Calculated properties

| formula | method | remark | n at 1550 nm |
|---|---|---|---|
| Te-S-Sb-Ge glass (25 at.% S, 24 at.% Sb and 11 at.% Ge, balance Te) | r²SCAN with HSE06's shift | a learned potential made the glass | 3.632 |